[PET-OMat-S (machine-learned potential)] Hf2TiC3 (I4/mmm): ΔHf = -0.9 eV atom⁻¹
[TPSS] GeSnSbCl (Amm2) (remark: doubtful: it includes the strain energy of another functional's geometry): ΔHf = -0.2 eV atom⁻¹